DFT results

crystal & space group & system & method & remark & result & observed \\
\hline
Mg4IrPtAl2 & P-6m2 & (0001) biaxial strain, ε = -1% & LDA & - & density of states N(E) averaged over approximately E_F ± 0.2 eV 0.406 states/eV per atom & - \\
Zr3NbMg2C2 & P3m1 & - & LDA & - & density of states N(E) averaged over approximately E_F ± 0.2 eV 0.896 states/eV per atom & - \\
Li7Ni2 & P-31m & cell parameters taken from Li7Au2 & MS2 & - & density of states N(E) averaged over approximately E_F ± 0.2 eV 0.644 states/eV per atom & - \\
PdAu6In & I4/mmm & - & LDA (VWN) & - & density of states N(E) averaged over approximately E_F ± 0.2 eV 0.307 states/eV per atom & - \\
L12 PtNi3 & Pm-3m & - & PBEsol & - & density of states N(E) averaged over approximately E_F ± 0.2 eV 1.577 states/eV per atom; average electron speed at the Fermi level 2.632 10⁵ m/s; spin polarisation of the electronic states near the Fermi level -65.32 %; maximum atom-resolved spin moment 0.747 μ_B & - \\
Cd2LaInSi & I4mm & on the lattice of Mg2LaInSi & SCAN & - & density of states N(E) averaged over approximately E_F ± 0.2 eV 0.548 states/eV per atom & - \\
InTiPt6 & P4/mmm & - & TM & - & density of states N(E) averaged over approximately E_F ± 0.2 eV 0.542 states/eV per atom & - \\
HfPdAgAl & F-43m & - & PBEsol & - & density of states N(E) averaged over approximately E_F ± 0.2 eV 0.397 states/eV per atom; average electron speed at the Fermi level 5.231 10⁵ m/s; G_VRH 27.33 GPa; aggregate Young's modulus Y (VRH) 77.39 GPa; single-crystal elastic constant C11 165.5 GPa; single-crystal elastic constant C12 147.2 GPa & - \\
2H-niobium diselenide & - & +2% uniaxial deformation along [11-20], cell otherwise fixed & HISS & - & density of states N(E) averaged over approximately E_F ± 0.2 eV 0.773 states/eV per atom & - \\
Hf2Ni3CuAl2 & P3m1 & P = 9 GPa & rSCAN & - & density of states N(E) averaged over approximately E_F ± 0.2 eV 0.376 states/eV per atom & - \\
CoNi & P4/nmm & - & PBEsol & - & density of states N(E) averaged over approximately E_F ± 0.2 eV 1.141 states/eV per atom; average electron speed at the Fermi level 2.921 10⁵ m/s; spin polarisation of the electronic states near the Fermi level -71.63 %; maximum atom-resolved spin moment 1.646 μ_B & CoNi (Fm-3m): ordered moment = 1.8 μB (for Co, neutron diffraction) \\
Nb3Ga2 & P4/mbm & on the lattice of Hf3Ga2 & HSE03 & - & density of states N(E) averaged over approximately E_F ± 0.2 eV 0.413 states/eV per atom & - \\
Ti2Ag & I4/mmm & - & AM05 & - & density of states N(E) averaged over approximately E_F ± 0.2 eV 0.706 states/eV per atom; average electron speed at the Fermi level 3.300 10⁵ m/s & - \\
η-AuSn4 & Ccce & - & HSE03 & doubtful: the k-mesh, or the interpolation on it, may be too coarse & density of states N(E) averaged over approximately E_F ± 0.2 eV 0.379 states/eV per atom & - \\
TcPt3O6 & Cmmm & (010) biaxial strain, ε = +3% & HSE06 & - & density of states N(E) averaged over approximately E_F ± 0.2 eV 0.155 states/eV per atom; ΔE vs. the undeformed cell 27.68 meV atom⁻¹; direction-averaged in-plane stress σ_ip (positive for tension) 13.03 GPa & - \\
Sc2Pt6B & Fm-3m & - & PBEsol & - & density of states N(E) averaged over approximately E_F ± 0.2 eV 0.720 states/eV per atom & - \\
Ti5Co3 & P4/mmm & at 9 GPa & LDA & - & density of states N(E) averaged over approximately E_F ± 0.2 eV 0.971 states/eV per atom & - \\
Sc2Co2Al & Immm & - & HSE06 & - & density of states N(E) averaged over approximately E_F ± 0.2 eV 0.385 states/eV per atom & - \\
GaAlPBi & Pmn2_1 & - & r²SCAN+rVV10 & - & density of states N(E) averaged over approximately E_F ± 0.2 eV 0.040 states/eV per atom & - \\
MnFe & Pmma & - & mBEEF & - & density of states N(E) averaged over approximately E_F ± 0.2 eV 1.149 states/eV per atom; average electron speed at the Fermi level 3.102 10⁵ m/s & - \\
NbSn2S6 & C2/m & +3% uniaxial strain along [001], other dimensions held & HSE06+D3(BJ) & - & density of states N(E) averaged over approximately E_F ± 0.2 eV 0.110 states/eV per atom & - \\
HfTaIr6 & Fm-3m & - & r2SCAN & - & density of states N(E) averaged over approximately E_F ± 0.2 eV 0.479 states/eV per atom & - \\
VWB4 & Pmmm & +2% uniaxial strain along [100], other dimensions held & PBEsol & - & density of states N(E) averaged over approximately E_F ± 0.2 eV 0.450 states/eV per atom; ΔE vs. the undeformed cell 6.336 meV atom⁻¹; tension-positive uniaxial stress 12.15 GPa & - \\
Ti3Ir & Fm-3m & - & r²SCAN+D3(BJ)-ATM & not the ground state & density of states N(E) averaged over approximately E_F ± 0.2 eV 0.690 states/eV per atom; average electron speed at the Fermi level 2.536 10⁵ m/s; spin polarisation of the electronic states near the Fermi level -31.03 %; maximum atom-resolved spin moment 1.469 μ_B; total energy with respect to the Pm-3n structure -6.75 meV atom⁻¹ & - \\